First-principles data

Calculations on B on the Ga site (B_Ga) in wurtzite GaN with DD-RSH-CAM yield a single stable charge state of the dopant of 0.00 e. Calculations on (CH3)3CNH2* dissociation to CH3C(CH2)(CH3)NH2* + H* at the (0001) surface of ruthenium with harmonic transition-state theory on optB88-vdW//rev-vdW-DF2 (remark: the same calculation in rev-vdW-DF2 missed its lab check on barriers) yield a log10 k_fwd (s⁻¹) at 200 °C of 6.5, a log10 k_fwd (s⁻¹) at 300 °C of 7.5, a log10 k_fwd (s⁻¹) at 400 °C of 8.3, a log10 of the reverse rate constant in s⁻¹ at 300 °C, per site at unit coverages of 6.1 and a log10 of the reactive sticking probability at 300 °C of 0.0. Calculations on a Zn atom (bonded to 4 O; 3.61 Å from the defect) at an O vacancy holding two H (charge 0; as two H on metals; the missing O was bonded to 1 Ga and 2 Zn; nearest metals Zn at 1.5 Å, Zn at 2.7 Å, Zn at 2.8 Å, Zn at 3.5 Å and Ga at 3.5 Å) in amorphous InGaZnO4 with r²SCAN (remark: such values missed their lab check; a learned potential made the glass; the structure isn't a minimum in HSE06; includes a lasting rearrangement of the glass) yield a ⁶⁷Zn quadrupole coupling constant (C_Q) of 26.0 MHz and an asymmetry ηQ of the quadrupole coupling tensor of 0.47. With ωB97M-V//ωB97X-D3(BJ), we obtain for the gas-phase dissociative electron attachment e⁻ + SnMe2(OMe) → SnMe(OMe) + CH3⁻ (remark: not checked against measurements) a thermochemical onset at 0 K of 1.20 eV.